crystal  system  theory  mean number of bonds to the surface [per molecule]  mean bond length from the molecule's O to the surface's Ir [Å]
bare Ir(111) surface  ordered monolayer of the phosphonic acid C12H11O3P (R-PO(OH)2 → RPO3H* + ½ H2, R = biphenyl-4-yl), coverage 4.49 molecules nm⁻², 2 per surface cell  rev-vdW-DF2  2  2.18